Calculated properties

- pristine (111) facet of Ir, ordered monolayer of the carboxylic acid C12H24O2 (R-COOH → RCOO* + ½ H2, R = undecyl), molecular coverage 3.93 nm⁻², 1 per periodic cell: optB88-vdW on rev-vdW-DF2 geometries (remark: not checked against measurements; noisy by about 0.05 eV) substrate workfunction (WF) before SAM deposition 5.77 eV
- pristine (111) facet of Al, ordered monolayer of the phosphonic acid C11H26NO3P (R-PO(OH)2 → RPO3H* + ½ H2, R = 11-aminoundecyl), molecular coverage 3.63 nm⁻², 1 per periodic cell: BEEF-vdW on rev-vdW-DF2 geometries (remark: not checked against measurements) substrate workfunction (WF) before SAM deposition 4.29 eV
- bare β-Mo2N(001), ordered monolayer of the carboxylic acid C5H10O2 (R-COOH → RCOO* + ½ H2, R = butyl), 3.69 molecules per nm², 2 per cell: BEEF-vdW on rev-vdW-DF2 geometries (remark: not checked against measurements; r2SCAN+rVV10's magnetism here may be an artefact) substrate workfunction (WF) before SAM deposition 4.06 eV
- bare (110) surface of NiAl, ordered monolayer of the amine C10H6F17N (R-NH2 → RNH2*, R = 1H,1H,2H,2H-perfluorodecyl), molecular coverage 2.47 nm⁻², 2 per periodic cell: optB88-vdW on rev-vdW-DF2 geometries (remark: not checked against measurements; noisy by about 0.05 eV) substrate workfunction (WF) before SAM deposition 4.88 eV